single-silanol-terminated (101) surface of α-cristobalite SiO2 with a hydroxyl density of 4.9 nm⁻², etch step (*O)3GeF + HF(g) → (*O)2GeF2 + *OH (HF breaking the Ge-O back bond; Ge in place of the reacting Si atom), 1.63 nm² supercell by r²SCAN+rVV10 (remark: charges from the smooth valence density) => Bader charge of the reacting O atom at the transition state -1.44 e, Bader charge of the reacting Ge atom at the transition state 2.62 e, Bader charge of the reacting F atom at the transition state -0.75 e, Bader charge of the reacting H atom at the transition state 0.69 e